Simulation summary

r2SCAN predicts that the Hf4CN (101) surface (space group I4_1md, No. 109) has a surface energy of 2.27 J m-2. r2SCAN+rVV10 predicts that the AgCuIn2Te2Se2 (12-1) surface (space group C2, No. 5) has a surface energy of 0.48 J m-2. r2SCAN gives the Hf3ZrO (110) surface (space group Cm, No. 8) a surface energy of 2.10 J m-2. r2SCAN predicts that the Cs4Rb2O (001) surface (space group P2_1/m, No. 11) has a surface energy of 0.05 J m-2. r2SCAN predicts that the (151) surface of Mg2Pd3Au (space group Cmmm) has a surface energy of 1.41 J m-2. r2SCAN predicts that the (0001) surface of TmMg3Au2 (space group P-62m) has a surface energy of 0.93 J m-2. r2SCAN gives the Tm2CdGe2 (100) surface (space group P4/mbm, No. 127) a surface energy of 1.17 J m-2. r2SCAN predicts that the (010) surface of SrAg2GeSe4 (space group I222) has a surface energy of 0.24 J m-2.